Computed values

optPBE-vdW run on Si-III, (110) in-plane biaxial strain of +1.5% (remark: doubtful: differences from other cells or methods may come from unequal k-meshes, smearings or other settings) finished: lowest optical-branch frequency at the BZ center (negative for an imaginary mode) = 167.3 cm-1
MACE-MPA-0+D3(BJ) (machine-learned potential) run on orthorhombic C2 Cu1 N3 (space group #63) (remark: doubtful: it relaxed to a cell whose proportions differ from the given one's by over 8%) finished: lowest optical-branch frequency at the BZ center (negative for an imaginary mode) = 31.50 cm-1